[r2SCAN+rVV10] silanol-terminated SiO2 (α-cristobalite, (101) face) with 4.9 single ≡Si–OH sites per nm², C atom (in C12H34N4Zr; bonded to 3 H and C; C-C 1.53 Å; one of 3 alike) of reacted Zr(NEtMe)4 (turned into C12H34N4Zr (with H2 from the slab, on O)), adsorbed at an areal density of 0.61/nm² (remark: other products may be lower): bond length C-H = 1.09 Å, height above the adsorbate-free surface's top heavy atom = 5.0 Å
[r2SCAN molecular dynamics] graphite(0001), one impact of a neutral 5 eV Ar atom, incident at 45° from the normal, on a line that passes 1.90 Å from C at the top and 0.92 Å from C at the top, slab at 0 K (remark: not checked against measurements; the total energy wasn't well conserved; one trajectory, not a mean): kinetic energy of the reflected Ar = 2.72 eV, share of its energy that the reflected Ar keeps = 54.4 %
[r2SCAN with a full core hole] amorphous In-Ga mixed oxide with a molar In-to-Ga ratio of 3:1, O atom (neighbours Ga at 1.82 Å (which has 4 O), In at 2.13 Å (6 O), In at 2.28 Å (6 O)), quenched structure 3, no defects, broadening of 1 eV, energy axis shifted so the ZnO peak matches experiment (remark: such values missed their lab check; a learned potential made the glass): onset of the O K-edge absorption (where the cross-section reaches 0.25 Mb) = 531.93 eV, centroid of the O K-edge absorption (over 528 to 548 eV) = 538.41 eV, peak energy of the O K-edge absorption (1st of 3 peaks) = 534.1 eV, peak energy of the O K-edge absorption (2nd of 3 peaks) = 537.2 eV, peak energy of the O K-edge absorption (3rd of 3 peaks) = 544.7 eV
[HSE06 ΔSCF on r2SCAN+rVV10 geometries] a-HfO2 (6.7 OH/nm²), C atom (bonded to 3 H and N; one of 8 alike) of intact adsorbed Hf(NMe2)4, adsorbed at an areal density of 0.84/nm² (remark: not checked against measurements; one small patch, and a learned potential made the glass; at best metastable, as a reacted form is lower; a bond of the surface opens): core-level C 1s binding-energy shift (relative to C bonded to 3 H and N in gaseous Hf(NMe2)4) = -0.65 eV